DFT results

HfSiO4 [I41/amd], P on Si's site next to Si on Hf's site, charge +1, Cs symmetry by RPBE at r2SCAN's lattice (remark: the structure may be metastable in r2SCAN) => mean distance from P to 4 O neighbours (for the defect's P) 1.545 Å
zircon-type ZrSiO4, P incorporated on the Si sublattice adjacent to Y incorporated on the Zr sublattice, 0 charge state, C_2v configuration by HSE06 at r2SCAN's lattice => mean distance from P to 4 O neighbours (for the defect's P) 1.536 Å